First-principles data

Crystal, Case, Functional, Remark, Desorption energy of the gaseous product [eV]
α-cristobalite SiO2(101) with 2.4 OSiMe3 and 2.4 OH per nm², "etch step (*O)Si(CH3)3 + COF2(g) → (*O)SiF(CH3)2 + CH3(COF)(g) (COF2 replacing CH3), 1.63 nm² cell", RPBE//r²SCAN+rVV10, not checked against measurements; a better way to the gas may need less, -0.14